Computed values

r2SCAN+rVV10 predicts that the etch step (*O)SiF3 + COF2(g) → *OCOF + SiF4(g) (COF2 breaking the last Si-O back bond; once the site has reacted with 2 HF) on a-SiO2 surface at a coverage of 4.1 F nm⁻² (initial coordination shell of the reacting Si: 3 F at 1.56, 1.57 and 1.57 Å plus 1 O at 1.60 Å, scissile bond 1.60 Å, supercell area 1.45 nm²) (remark: not checked against measurements; a better way to the gas may need less; one patch of a glass that a learned potential made; one site of one small amorphous model; the surface is metastable, as it has a lower form) has an E_des of the gaseous product of 0.43 eV.
r2SCAN+rVV10 gives the reaction O-H* + Mn(EtCp)2 → O-Mn(EtCp)* + EtCpH (first ligand exchange) on hydroxylated monoclinic-phase HfO2 (-111), OH site density 2.3 per nm² terminal plus 2.3 per nm² bridging (1.31 nm² supercell) (remark: not checked against measurements) a desorption energy of the volatile product of 0.54 eV.
RPBE//r2SCAN+rVV10 gives the etch step (*N)2(*NH)SiF + HF(g) + NH3(g) → (*N)(*NH)SiF2 + *NH + NH3(g) (HF breaking the Si-N back bond (to *N), with NH3 as the proton's relay) on Si3N4(0001) (β phase) covered by NH2 at 6.0 per nm² and NH at 6.0 per nm² (1.50 nm² supercell) (remark: not checked against measurements; a better way to the gas may need less) an energy to desorb the gaseous product of 0.03 eV.